Computed values

| crystal | symmetry | case | functional | remark | additional thermal resistivity at 300 K [m K/kW] |
|---|---|---|---|---|---|
| beta-Si3N4 | P63/m | V on Si's site, charge -1, 2 unpaired electrons, no free-carrier scattering, 1e20 defects/cm³, averaged over directions | PBEsol (partly with r²SCAN force constants) + T-matrix and Boltzmann transport | the same calculation in r2SCAN missed its lab check on dopants that give free carriers; the defect's scattering is probably a little low; leaves out scattering by the defect's spin or reorientation; this method makes the pure crystal's conductivity far too high | 8.6 |